Ta2Si (I4/mcm, #140), ε_[100] = +1.2%, uniaxial by DFT-HSE06 => calculated bandgap energy 0.0 eV; vs experiment: unstrained Ta2Si (I4/mcm): band gap = 0 eV (metallic, no gap)
GaPdZr (P-6m2, #187) by r²SCAN+SOC => V/N 17 A^3/atom
La2SeO (P4/mmm, #123) by DFT-r2SCAN (remark: doubtful: the cell and its end members may not have kept one structure) => energy relative to the composition-weighted average of LaSe and LaO in their Fm-3m forms 386.8 meV/atom
WAlLuO6 (P312, #149), at the lattice parameters of LaAlWO6 by DFT-r2SCAN (remark: without LO-TO splitting) => maximum zone-center phonon frequency (no LO-TO splitting) 768 cm^-1